Calculated properties

## OH-terminated α-cristobalite SiO2(101) with 4.9 OH nm⁻² as single silanols, reaction O-H* + InEt3 → O-InEt2* + C2H6 (first ligand exchange), cell area 1.63 nm²
HSE06-D3(BJ)//r2SCAN+rVV10 results
calculated energy gap of the unreacted thin slab including surface states: 7.75 eV
slab HOMO energy vs. vacuum before reaction: -9.19 eV
slab ε_LUMO referenced to the vacuum level (before reaction): -1.44 eV
calculated thin-slab E_g at the TS including surface states: 4.95 eV
calculated E_LUMO − E_HOMO of the thin slab after the step (surface states counted, any volatile product removed): 5.26 eV
highest occupied level of the slab relative to the vacuum level after the reaction and removal of any gaseous product: -6.46 eV

## β-Si3N4(0001) surface with 6.0 NH2 groups and 6.0 NH groups per nm², etch step (*N)2(*NH)TiF + HCl(g) → (*N)2TiClF···*NH2 (HCl adding across the Ti-N back bond (to *NH); Ti in place of the reacting Si atom), cell area 1.50 nm²
HSE06-D3(BJ)//r2SCAN+rVV10 results
calculated E_gap (thin slab, incl. surface states, before reaction): 4.07 eV
slab HOMO energy vs. vacuum before the reaction step: -5.12 eV
position of the slab's lowest empty level prior to reaction, with the vacuum level set to zero: -1.05 eV
calculated post-step slab gap (thin slab, incl. surface states, free of gaseous products): 3.55 eV
highest occupied energy level of the slab relative to vacuum after the reaction step and removal of any gaseous product: -5.68 eV
lowest unoccupied energy level of the slab relative to vacuum after the reaction step and removal of any gaseous product: -2.13 eV

## hydrogen-terminated germanium (111) with one Ge-H bond per top-layer atom, etch step (*Ge)SiH3 + HF(g) → *GeH + SiH3F(g) (HF breaking the last Si-Ge back bond), cell area 1.25 nm²
HSE06-D3(BJ)//r2SCAN+rVV10 results
remark: its k-points omit Γ, so the gap may be too wide
calculated E_gap (thin slab, incl. surface states, before reaction): 1.82 eV
slab HOMO energy vs. vacuum before the reaction step: -4.87 eV
position of the slab's lowest empty level prior to reaction, with the vacuum level set to zero: -3.05 eV
calculated E_g of the thin slab at the TS, surface states included: 1.83 eV
calculated post-step slab gap (thin slab, incl. surface states, free of gaseous products): 1.82 eV
highest occupied energy level of the slab relative to vacuum after the reaction step and removal of any gaseous product: -4.87 eV